Calculated properties

At the level of a mean-field microkinetic model on optB88-vdW//rev-vdW-DF2 (worse than guessing on published processes), thermal ALD of TiSi2 on Si-terminated C49-TiSi2(021) (axes a < c < b) from Ti(CH3)2Cp2, then SiH3N(CH3)2 (doses: 10 Pa for 2 s then 100 Pa for 10 s, with 5 s purges) (remark: this model missed its lab check; the model has no sink for the precursor's carbon, so any that stays limits growth; no growth of TiSi2, with solid SiC favoured; that may be false, as this functional puts deposition too far uphill) shows a net Si loading per cycle at T = 200 °C of 0.00 atoms/nm², a net Ti loading per cycle at T = 200 °C of 0.00 atoms/nm², a net Si loading per cycle at T = 300 °C of 0.00 atoms/nm², a net Ti loading per cycle at T = 300 °C of 0.00 atoms/nm², a net Si loading per cycle at T = 400 °C of 0.0058 atoms/nm² and a net Ti loading per cycle at T = 400 °C of 0.00 atoms/nm².